V_O with 2 added H near the a-HfO2/a-In2O3 interface, at a depth of 1.0 Å in amorphous HfO2 from interface 1 / TASK (remark: one site in one model; shallow levels aren't counted; the passivant doesn't stay bonded at the defect) / stable charge with the Fermi level at the VBM of amorphous In2O3: 4 e / stable charge with the Fermi level at the CBM of amorphous In2O3: 2 e